Simulation summary

With one-shot HSE06 on r²SCAN+rVV10 orbitals and geometries, we obtain for an antipolar o-Hf₀.₅Zr₀.₅O₂ (211) film (Pbca, freestanding, 5 cation layers thick) (indexed with a = 10.0 Å, b = 5.2 Å, c = 5.1 Å, Hf and Zr on alternating planes, each surface with 4 NH in place of O per 90 Å²) (remark: not checked against measurements; sensitive to the arrangement of H; the k-mesh can miss a band edge) an electron affinity Eea of the termination with the higher vacuum energy, using the bulk conduction band edge of 1.64 eV and an Eea relative to the bulk conduction-band edge (face with the lower vacuum energy) of 1.60 eV.